Simulation summary

optB88-vdW//r2SCAN+rVV10 gives the reaction Ru(EtCp)2 → Ru(EtCp)* + EtCp* (Ru(EtCp)2 = bis(ethylcyclopentadienyl)ruthenium) at a full inhibitor layer of butanethiol (bound by BuSH → C4H9S* + ½ H2; 5.9 per nm²), less one molecule per cell, on bare Mo(110) slab (1.54 nm² cell) (remark: not checked against measurements; from a constrained structure, not a true saddle; the inhibitors move aside, over an unknown barrier; the top may be a constrained point on the way into the layer) a transition-state energy (relative to the separated reactants) of 2.65 eV and a shift of the transition-state energy by the inhibitor (inhibited less uninhibited surface, each at its best site) of 4.83 eV.
optB88-vdW//rev-vdW-DF2 gives BBB adsorbed on the Al/Rh termination of RhAl(110) (remark: the same calculation in rev-vdW-DF2 missed its lab check) a formation energy (against BH3(g) and H2(g)) of -1.31 eV.
harmonic transition-state theory on rev-vdW-DF2 predicts that the reaction SiH3SiH2* → SiH3* + SiH2* on Si-terminated CoSi2(111) (remark: this method missed its lab check on barriers; a bond is so stretched that an adsorbate may be little more than its pieces; no saddle was found on the path) has a log10 of the forward rate constant in s⁻¹ (200 °C) of 12.4, a log10 of the forward rate constant in s⁻¹ (300 °C) of 12.6 and a log10 of the forward rate constant in s⁻¹ (400 °C) of 12.8.
HSE06 predicts that W on Mo's site beside an adatom of H in free-standing monolayer 2H-MoSe2 (remark: the same atoms are lower as another defect; such values missed their lab check) has a transition level above valence band (+1/0) of 0.89 eV, a transition level below conduction band (+1/0) of 1.09 eV, a transition level relative to the vacuum level (+1/0) of -4.83 eV, a transition level above valence band (0/-1) of 1.77 eV, a transition level below conduction band (0/-1) of 0.21 eV and a transition level relative to the vacuum level (0/-1) of -3.96 eV.
rev-vdW-DF2//r2SCAN+rVV10 predicts that the reaction Hf* + Cl* + C2H6(g) → Hf(C2H5)* + HCl(g) at a top Hf atom (originally bonded to 4 O and 3 Cl) on chlorinated monoclinic HfO2(-111), with 9.2 Cl per nm² (1.31 nm² cell) (remark: not checked against measurements; includes the strain of a crowded layer; may include a rearrangement of the surface) has a reaction energy of the ligand's uptake of 1.59 eV.
LC-ωPBE-D3(BJ)/SMD//B3LYP-D4 with no outer waters and a literature proton hydration energy gives the aqueous half-reaction [TiO(H2O)5]²⁺ + e⁻ ⇌ [Ti(OH)2(H2O)4]⁺ (remark: the same calculation in ωB97M-V/SMD missed its lab check; the method's mean absolute error on like measurements is 0.44 V) a standard reduction potential vs SHE of 0.10 V.
r2SCAN-D4/SMD//B3LYP-D4 predicts that the aqueous oxidation of the Si-Si bond of Si(SiH3)(OH)2-SiH3 (a cluster model of silicon) by H2O2 with F⁻ (3 further explicit waters, etchant at 1 mol/L, its parts already together, multistep oxidation) (remark: this method missed its lab check) has a Gibbs energy barrier at 25 °C (largest rise from the reactants or any minimum reached first) of 44.5 kJ/mol and a log10 of the Eyring rate per bond in s⁻¹ (25 °C, 1 mol/L of preassociated etchant) of 5.0.
r2SCAN + SOC + a Boltzmann size-effect model gives B2 MgAg [Pm-3m] (averaged over orientations, single crystal with fully diffuse surfaces) (remark: not checked against measurements; its bulk resistivity comes from a calculation that missed its lab check) a thin-film resistivity at 295 K (5 nm thick) of 12.0 μΩ cm, a thin-film resistivity at 295 K (10 nm thick) of 8.15 μΩ cm, a thin-film resistivity at 295 K (20 nm thick) of 5.99 μΩ cm and a thin-film resistivity at 295 K (50 nm thick) of 4.60 μΩ cm.
r2SCAN+rVV10 gives monoclinic (P21/c) ZrO2 with La on 6.25% of the cation sites and H on 3.12% of the anion sites (stress-free, one quasi-random Zr30La2O62H2 cell) a mean Bader charge of La of 2.12 e, a mean Bader charge of Zr of 2.67 e, a mean Bader charge of O of -1.34 e and a mean Bader charge of H of -0.62 e.
rev-vdW-DF2 predicts that the reaction H2* → 2 H* on Al/Ni-terminated NiAl(110) precovered with 8.5 O per nm² (0.94 nm² cell) (remark: this method missed its lab check on clean surfaces' barriers) has an activation barrier from the adsorbed reactant of 0.41 eV, a reverse activation barrier from the separately adsorbed products of 0.29 eV, an energy of the transition state relative to the gas-phase reactant of 0.33 eV and an energy of the transition state less that on the clean surface, both relative to the gas of 0.16 eV.
binary-encounter-Bethe (BEB) theory on Hartree-Fock orbitals with an ωB97M-V threshold gives gaseous 2-C5F8 (name: octafluoro-2-pentyne) a peak total electron-impact ionization cross section of 13.9 Å².
PBEsol on rescaled r2SCAN geometries predicts that an unsupported Ø 0.46 nm nanowire with [100] axial orientation, made of tetragonal molybdenum disilicide [I4/mmm, tetragonal] (4 atoms per repeat, as Mo2Si2) (remark: this method missed its lab check on elements' work functions) has a work function of 4.20 eV.